First-principles data

Task: estimate the DFT-PBEsol result for Sr4Ni3Sb (space group Pmm2, no. 25).
Answer: theoretical energy band gap 0.0 eV

Q: What does DFT-PBEsol give for Ba2NbO4 (space group I4/mmm, no. 139)?
A: The E_form is -2.9 eV per atom.

Task: estimate the DFT-HSE06 result for Y8Fe (space group P-62m, no. 189) (remark: doubtful: it includes the strain energy of another functional's geometry).
Answer: E_form 0.1 eV per atom

Task: estimate the DFT-r2SCAN result for Pb3CdS4 (space group P4/mmm, no. 123) (P4mm ordering).
Answer: energy per atom referenced to the P4/mmm atomic arrangement 0.002 meV per atom

Task: estimate the DFT-r2SCAN result for CdSn2Te3 (space group I4/mmm, no. 139).
Answer: unit-cell parameter a 4.441 Å, unit-cell edge length c 18.76 Å, density ρ 6.576 g/cm3 and average nearest-neighbor distance ⟨d_NN⟩ 3.084 Å

Q: What does RPA@r2SCAN give for ZrSi4C5 (space group P3m1, no. 156)?
A: The E_form is -0.2 eV per atom.

Task: estimate the DFT-r2SCAN result for Ba2CdAuZn4 (space group Pm, no. 6).
Answer: average volume per atom 24 Å^3/atom

Q: What does DFT (LDA) give for V3Al (space group P4/mmm)?
A: The DOS within ~0.2 eV of E_F is 0.944 states/eV per atom and the average electron speed at the Fermi level is 2.178 10⁵ m/s.

Task: estimate the HISS result for KNbO3 (space group Pm-3m).
Answer: theoretical minimum vertical band gap 4.308 eV and median of the energy distribution of optical transitions 7.564 eV

Task: estimate the DFT-r2SCAN result for Sr2UP2O10 (space group C2/m, no. 12).
Answer: density ρ 4.997 g/cm3, average nearest-neighbor distance ⟨d_NN⟩ 1.715 Å, unit-cell parameter a 12.17 Å, unit cell dimension b 5.435 Å, unit-cell edge length c 6.622 Å and angle β between the conventional lattice vectors a and c 105.6 deg

Task: estimate the DFT-r2SCAN result for Nb2TiMo (space group P4/mmm, no. 123) (+1% uniaxial deformation along [001]).
Answer: DOS within ~0.2 eV of E_F 1.255 states/eV per atom, average electron speed at the Fermi level 3.997 10⁵ m/s, elastic strain energy 0.400 meV per atom and σ_uniaxial (tensile > 0) 1.610 GPa

Q: What does DFT-r2SCAN give for W2Te (space group C2/m, no. 12)?
A: The average volume per atom is 20 Å^3/atom.

Task: estimate the MACE-MPA-0 (machine-learned potential) result for CuAgBi2O4 (space group P1, no. 1).
Answer: lowest zone-centre optic mode frequency (negative when imaginary) 43.42 1/cm

Task: estimate the DFT-r2SCAN result for MnIr4Ge6 (space group I-42m) (on the lattice of MnCo4Ge6).
Answer: net magnetization 0.4 μB per atom

Q: What does DFT-r2SCAN give for Ti2Pd5Cu (space group I4/mmm)?
A: The theoretical energy band gap is 0.0 eV.

Task: estimate the DFT-PBEsol result for Sn9Si7 (space group P3m1).
Answer: DOS within ~0.4 eV of E_F 0.183 states/eV per atom

Q: What does OFR2 give for Cu7Cd (space group Fm-3m, no. 225) (P = 5 GPa)?
A: The DOS within ~0.2 eV of E_F is 0.306 states/eV per atom.

Task: estimate the DFT-HSE06 result for CsSbN2 (space group Fd-3m, no. 227) (P = 4 GPa).
Answer: unit-cell parameter a 8.760 Å, density ρ 5.585 g/cm3, average nearest-neighbor distance ⟨d_NN⟩ 2.330 Å, min. N–1NN distance 1.897 Å, maximum first-shell bond length around nitrogen 1.897 Å and volume strain ε_V -3.577 %

Q: What does MVS give for Sr2Ca2SiGe (space group Imma, no. 74)?
A: The theoretical energy band gap is 0.9 eV.

Task: estimate the DFT (LDA) result for C2Cl4N3P (space group Cmcm, no. 63) (P = 8 GPa).
Answer: theoretical energy band gap 3.1 eV

Task: estimate the DFT-PBEsol result for Ti4Mo3 (space group C2/m, no. 12) (biaxially strained by +1.5% in the (100) plane) (remark: doubtful: the average over energy may be far from the value at the Fermi level itself, and can even change the other way).
Answer: DOS within ~0.2 eV of E_F 1.349 states/eV per atom

Task: estimate the r2SCAN+D3(BJ) result for HfSn2S4Se2 (space group P-3m1, no. 164).
Answer: theoretical minimum vertical band gap 1.581 eV

Task: estimate the DFT-r2SCAN result for Hf3Zr2VN6 (space group P3m1, no. 156).
Answer: average volume per atom 11 Å^3/atom

Task: estimate the DFT-PBEsol result for SrMg2Ir4Si4 (space group I-42m, no. 121).
Answer: average volume per atom 18 Å^3/atom